Simulation summary

Within transition-state theory on rev-vdW-DF2//r2SCAN+rVV10, the reaction C5H7O2* + H2 → Hacac + H* at a full inhibitor layer of acetylacetone (enol) (bound by Hacac + OH* → C5H7O2* + H2O; 3.6 per nm²) on amorphous Al2O3 with 7.2×10¹⁴ OH/cm² (cell footprint 1.11 nm², gas pressure set to 10 Pa) (remark: r2SCAN+rVV10 missed its lab check on layers' densities and losses; one patch of a glass that a learned potential made; the loss may only thin the layer; the slab has a lower form) is found to have a log10 of the net rate per site in s⁻¹ at 150 °C, ignoring competing reactions of -18.2, a log10 of the net rate per site in s⁻¹ at 250 °C, ignoring competing reactions of -14.2, a log10 of the net rate per site in s⁻¹ at 350 °C, ignoring competing reactions of -11.5 and a log10 of the net rate per site in s⁻¹ at 450 °C, ignoring competing reactions of -9.6.

Within transition-state theory on ωB97M-V//r2SCAN+rVV10, the reaction OH* + aniline → NHPh* + H2O on amorphous Ta2O5 with 4.7×10¹⁴ OH/cm² (cell footprint 1.27 nm², gas pressure set to 10 Pa) (remark: r2SCAN+rVV10 missed its lab check on sticking probabilities; one patch of a glass that a learned potential made; the slab has a lower form) is found to have a log10 of the net rate per site in s⁻¹ at 150 °C, ignoring competing reactions of -4.0, a log10 of the net rate per site in s⁻¹ at 250 °C, ignoring competing reactions of -0.9, a log10 of the net rate per site in s⁻¹ at 350 °C, ignoring competing reactions of -0.5 and a log10 of the net rate per site in s⁻¹ at 450 °C, ignoring competing reactions of -0.6.

Within transition-state theory on r2SCAN+rVV10, the reaction O-[C3H9Si]* + CoCp2 → O-Co(C5H5)* + [C3H9Si]C5H5 (CoCp2 = bis(cyclopentadienyl)cobalt) at a full inhibitor layer of (dimethylamino)trimethylsilane (bound by SiMe3(NMe2) + H* → SiC3H9* + C2H7N; 2.8 per nm²), less one molecule per cell, on amorphous SiO2 with 4.1×10¹⁴ OH/cm² (cell footprint 1.45 nm², gas pressure set to 10 Pa) (remark: not checked against measurements; a structure isn't fully relaxed; from a constrained structure, not a true saddle; one patch of a glass that a learned potential made; the final products' energy is unknown; the slab has a lower form; with estimated vibrations) is found to have a log10 of the net rate per site in s⁻¹ at 150 °C, ignoring competing reactions of -31.8, a log10 of the net rate per site in s⁻¹ at 250 °C, ignoring competing reactions of -26.0 and a log10 of the net rate per site in s⁻¹ at 350 °C, ignoring competing reactions of -22.0.

The reaction WF6 → WF5* + F* at a full inhibitor layer of acetic acid (bound by AcOH + NH2* → C2H3O2* + NH3; 4.3 per nm²), less one molecule per cell, on amorphous Si3N4 with 4.3 NH2 and 4.3 NH per nm² (1.16 nm² cell, gas at 10 Pa) was studied in transition-state theory on r2SCAN+rVV10 (remark: not checked against measurements; its edge-sharing tetrahedra may be unusually reactive; one patch of a glass that a learned potential made; the product can fall back, so it assumes a further step that takes 1 s; the slab has a lower form; with estimated vibrations), where its log10 of the net rate per site in s⁻¹ at 250 °C, ignoring competing reactions equals -2.0, its log10 of the net rate per site in s⁻¹ at 400 °C, ignoring competing reactions equals -4.3 and its log10 of the net rate per site in s⁻¹ at 550 °C, ignoring competing reactions equals -5.7.

Within transition-state theory on rev-vdW-DF2//r2SCAN+rVV10, the reaction O-H* + HfCp2Me2 → O-Hf(C5H5)Me2* + CpH (HfCp2Me2 = bis(cyclopentadienyl)dimethylhafnium) at a full inhibitor layer of butanethiol (bound by BuSH + OH* → C4H9S* + H2O; 3.3 per nm²), less one molecule per cell, on amorphous HfO2 with 6.7×10¹⁴ OH/cm² (cell footprint 1.19 nm², gas pressure set to 10 Pa) (remark: not checked against measurements; one patch of a glass that a learned potential made; with estimated vibrations) is found to have a log10 of the net rate per site in s⁻¹ at 150 °C, ignoring competing reactions of -9.6, a log10 of the net rate per site in s⁻¹ at 250 °C, ignoring competing reactions of -8.3 and a log10 of the net rate per site in s⁻¹ at 350 °C, ignoring competing reactions of -7.4.

Within transition-state theory on rev-vdW-DF2//r2SCAN+rVV10, the reaction MoO2Cl2 → MoO2Cl* + Cl* at a full inhibitor layer of isopropanol (bound by iPrOH → C3H7O* + ½ H2; 3.9 per nm²) on bare Mo(110) surface (cell footprint 1.54 nm², gas pressure set to 10 Pa) (remark: not checked against measurements; an upper limit; the inhibitors move aside, over an unknown barrier; with estimated vibrations) is found to have a log10 of the net rate per site in s⁻¹ at 250 °C, ignoring competing reactions of 4.2, a log10 of the net rate per site in s⁻¹ at 400 °C, ignoring competing reactions of 4.2 and a log10 of the net rate per site in s⁻¹ at 550 °C, ignoring competing reactions of 4.1.

Within transition-state theory on r2SCAN+rVV10, the reaction Ge-H* + SiH3Me → Ge-SiH2Me* + H2 (SiH3Me = methylsilane) on Ge(100)-2×1:H, with a single H on every dimer atom (cell footprint 1.28 nm², gas pressure set to 10 Pa) (remark: this method missed its lab check on sticking probabilities; other bonds change too) is found to have a log10 of the net rate per site in s⁻¹ at 150 °C, ignoring competing reactions of -17.0, a log10 of the net rate per site in s⁻¹ at 250 °C, ignoring competing reactions of -13.6, a log10 of the net rate per site in s⁻¹ at 350 °C, ignoring competing reactions of -11.2 and a log10 of the net rate per site in s⁻¹ at 450 °C, ignoring competing reactions of -9.5.

The reaction O-H* + Ru(EtCp)2 → O-Ru(EtCp)* + EtCpH (Ru(EtCp)2 = bis(ethylcyclopentadienyl)ruthenium) at a full inhibitor layer of butylphosphonic acid (bound by BuPO3H2 + OH* → PC4H10O3* + H2O; 4.5 per nm²) on hydroxylated monoclinic ZrO2(-111), with 4.5 bridging OH per nm² (1.33 nm² cell, gas at 10 Pa) was studied in transition-state theory on rev-vdW-DF2//r2SCAN+rVV10 (remark: not checked against measurements; from a constrained structure, not a true saddle; the final products' energy is unknown; the reference layer relaxed to a lower form; with estimated vibrations), where its log10 of the net rate per site in s⁻¹ at 150 °C, ignoring competing reactions equals -113.2, its log10 of the net rate per site in s⁻¹ at 250 °C, ignoring competing reactions equals -91.9 and its log10 of the net rate per site in s⁻¹ at 350 °C, ignoring competing reactions equals -77.5.

Within transition-state theory on rev-vdW-DF2//r2SCAN+rVV10, the reaction Ti(NMe2)4 → C8H23N4Ti* + H* (by C-H scission; Ti(NMe2)4 = tetrakis(dimethylamido)titanium) at a full inhibitor layer of acetylacetone (enol) (bound by Hacac → C5H7O2* + ½ H2; 2.5 per nm²) on bare Ru(0001) surface (cell footprint 1.57 nm², gas pressure set to 10 Pa) (remark: not checked against measurements; a product has no bond to the surface, and might desorb; assumes that the H is carried off; the inhibitors move aside, over an unknown barrier; with estimated vibrations) is found to have a log10 of the net rate per site in s⁻¹ at 150 °C, ignoring competing reactions of -15.5, a log10 of the net rate per site in s⁻¹ at 250 °C, ignoring competing reactions of -13.9 and a log10 of the net rate per site in s⁻¹ at 350 °C, ignoring competing reactions of -12.7.

The reaction [C5H7O2]* + Ru(tmm)(CO)3 → [C5H7O2]Ru(tmm)(CO)2* + CO (Ru(tmm)(CO)3 = tricarbonyl(trimethylenemethane)ruthenium) at a full inhibitor layer of acetylacetone (enol) (bound by Hacac + OH* → C5H7O2* + H2O; 2.0 per nm²) on amorphous TiO2 with 4.1×10¹⁴ OH/cm² (cell footprint 1.46 nm², gas pressure set to 10 Pa) was studied in transition-state theory on r2SCAN+rVV10 (remark: not checked against measurements; one patch of a glass that a learned potential made; with estimated vibrations), where its log10 of the net rate per site in s⁻¹ at 150 °C, ignoring competing reactions equals -14.1, its log10 of the net rate per site in s⁻¹ at 250 °C, ignoring competing reactions equals -11.6 and its log10 of the net rate per site in s⁻¹ at 350 °C, ignoring competing reactions equals -9.9.

The reaction Ru(tmm)(CO)3 → Ru(tmm)(CO)2* + CO* (Ru(tmm)(CO)3 = tricarbonyl(trimethylenemethane)ruthenium) on bare W(110) surface (cell footprint 1.13 nm², gas pressure set to 10 Pa) was studied in transition-state theory on optB88-vdW//r2SCAN+rVV10 (remark: r2SCAN+rVV10 missed its lab check on sticking probabilities; the adsorbed molecule has a nearly broken bond; the product can fall back, so it assumes a further step that takes 1 s; with estimated vibrations), where its log10 of the net rate per site in s⁻¹ at 150 °C, ignoring competing reactions equals 2.7, its log10 of the net rate per site in s⁻¹ at 250 °C, ignoring competing reactions equals 2.2, its log10 of the net rate per site in s⁻¹ at 350 °C, ignoring competing reactions equals 1.8 and its log10 of the net rate per site in s⁻¹ at 450 °C, ignoring competing reactions equals 1.6.

The reaction [C4H7O]* + Ru(chd)(CO)3 → [C4H7O]Ru(chd)(CO)2* + CO (Ru(chd)(CO)3 = tricarbonyl(1,3-cyclohexadiene)ruthenium) at a full inhibitor layer of butanal (bound by butanal → C4H7O* + ½ H2; 5.6 per nm²) on bare TiN(100) slab (cell footprint 1.78 nm², gas pressure set to 10 Pa) was studied in transition-state theory on r2SCAN+rVV10 (remark: not checked against measurements; from a constrained structure, not a true saddle; its electronic state is in doubt; the final products' energy is unknown; with estimated vibrations), where its log10 of the net rate per site in s⁻¹ at 150 °C, ignoring competing reactions equals -53.5, its log10 of the net rate per site in s⁻¹ at 250 °C, ignoring competing reactions equals -43.9 and its log10 of the net rate per site in s⁻¹ at 350 °C, ignoring competing reactions equals -37.3.

Within transition-state theory on rev-vdW-DF2//r2SCAN+rVV10, the reaction O-H* + Ru(tmm)(CO)3 → O-Ru(CO)3(tmm·H)* (Ru(tmm)(CO)3 = tricarbonyl(trimethylenemethane)ruthenium) at a full inhibitor layer of (dimethylamino)trimethylsilane (bound by SiMe3(NMe2) + H* → SiC3H9* + C2H7N; 2.8 per nm²), less one molecule per cell, on Cu native-oxide surrogate, Cu2O(100) with 5.6 bridging OH per square nanometer (cell footprint 1.43 nm², gas pressure set to 10 Pa) (remark: not checked against measurements; the product can fall back, so it assumes a further step that takes 1 s; with estimated vibrations) is found to have a log10 of the net rate per site in s⁻¹ at 150 °C, ignoring competing reactions of -17.9, a log10 of the net rate per site in s⁻¹ at 250 °C, ignoring competing reactions of -17.1 and a log10 of the net rate per site in s⁻¹ at 350 °C, ignoring competing reactions of -16.6.

The reaction [C2H3O2]* + HfCl4 → Cl* + [C2H3O2]HfCl3* at a full inhibitor layer of acetic acid (bound by AcOH → C2H3O2* + ½ H2; 6.7 per nm²), less one molecule per cell, on bare Cu(111) (1.48 nm² cell, gas at 10 Pa) was studied in transition-state theory on rev-vdW-DF2//r2SCAN+rVV10 (remark: not checked against measurements; a higher saddle may lie on the way; from a constrained structure, not a true saddle; the product can fall back, so it assumes a further step that takes 1 s; with estimated vibrations), where its log10 of the net rate per site in s⁻¹ at 150 °C, ignoring competing reactions equals -3.6, its log10 of the net rate per site in s⁻¹ at 250 °C, ignoring competing reactions equals -2.9 and its log10 of the net rate per site in s⁻¹ at 350 °C, ignoring competing reactions equals -2.5.

Within transition-state theory on optB88-vdW//r2SCAN+rVV10, the reaction O-H* + hexyne → O-(hexyne·H)* (hexyne = 3-hexyne) on amorphous WO3 slab with a surface OH density of 4.1 per nm², modeling the native oxide on tungsten (cell footprint 1.46 nm², gas pressure set to 10 Pa) (remark: r2SCAN+rVV10 missed its lab check on sticking probabilities; one patch of a glass that a learned potential made; the product can fall back, so it assumes a further step that takes 1 s) is found to have a log10 of the net rate per site in s⁻¹ at 150 °C, ignoring competing reactions of 0.1, a log10 of the net rate per site in s⁻¹ at 250 °C, ignoring competing reactions of -0.1, a log10 of the net rate per site in s⁻¹ at 350 °C, ignoring competing reactions of -0.7 and a log10 of the net rate per site in s⁻¹ at 450 °C, ignoring competing reactions of -2.5.